Simulation summary

rev-vdW-DF2 predicts that the reaction ZrCpCl3* → Zr(cyclo[CCHCHCHCH])Cl3* + H* on Al-terminated D023-ZrAl3(110) (remark: this method puts whole depositions too far uphill) has a surface reaction energy ΔE, each adsorbate in its own cell of -0.26 eV.
r2SCAN+rVV10//rev-vdW-DF2 predicts that the dissociation of adsorbed CH3OH into adsorbed CH3O and H on CO-precovered Ir(111) (3.9 CO per nm²) (1.03 nm² cell) (remark: not checked against measurements) has a surface reaction energy ΔE, each adsorbate in its own cell of 0.26 eV.